DFT results

According to HSE06 on r²SCAN geometries, Si3Ge in the P-4m2 structure with 2.08% substitution of Si by As (7.5×10²⁰ cm⁻³) (ordered alloy, periodic array of neutral dopants, site beside 2 Si and 2 Ge, at the undoped r2SCAN lattice, site symmetry mm2, no spin-orbit coupling) (remark: not checked against measurements; another form is close in energy, and other methods may prefer it) has a number of free electrons per dopant atom of 1. According to detailed balance with unit sticking on RPBE//rev-vdW-DF2, SiCl2 adsorbed on Si-terminated NiSi2(111) (remark: the same calculation in rev-vdW-DF2 missed its lab check on binding energies) has a log10(kd/s⁻¹) for desorption at 200 °C of 5.2, a log10(kd/s⁻¹) for desorption at 300 °C of 7.1 and a log10(kd/s⁻¹) for desorption at 400 °C of 8.5.